Computed values

Compound & Symmetry & System & Method & Remark & net μ$_{spin}$ per cell [μ_B] & Largest local magnetic moment (spin contribution) [μ_B] \\
\hline
Al$_2$Ga$_3$InN$_6$ & P$\bar{4}$m2 & Hg at the In position, site fraction 1/4 & r2SCAN meta-GGA & doubtful & 0.333 & 0.067 \\